Computed values

A dilute Mg solute in Y3Cu4Ge4 (space group Immm) was studied in DFT (r2SCAN) (remark: it replaces Cu), where its heat of solution ΔH_sol at the solubility limit equals 0.29 eV and its misfit volume ΔV equals 8.5 Å³ per solute atom. Within DFT (r2SCAN), the dilute limit of S doping in Cr2B (space group Fddd, orthorhombic) (remark: it replaces B) is found to have a heat of solution ΔH_sol at the solubility limit of 2.19 eV and a misfit volume ΔV of 3.8 Å³ per solute atom.